At the PBEsol at r²SCAN's lattice level, the molybdenum-carbon pair (Mo$_\text{In}$–C$_\text{O}$) in bixbyite indium(III) oxide (Ia$\bar{3}$) (q = +1, point group C1) shows a C-Mo bond distance at the defect site of 1.798 Å.